Computed values

Q: What does PBEsol at r2SCAN's lattice give for a N-on-O substitution (NO) in bixbyite scandium(III) oxide (charge state +4, C1 symmetry)?
A: The mean separation of the defect's nitrogen atom from 2 neighbouring oxygen atoms is 1.360 Å.